Crystal, Symmetry, Method, Calculated electronic band gap [eV]
RaSrPdO2F2, I4mm, hybrid DFT (HSE06), 0.76
thallium silver iridium fluoride (TlAgIrF6), No. 5, hybrid DFT (HSE06), 1.96
chromium titanium telluride (Cr4TiTe8), No. 164, r2SCAN+rVV10, 0.00
potassium lead chloride (K3Pb2Cl8), No. 2, r2SCAN+rVV10, 0.32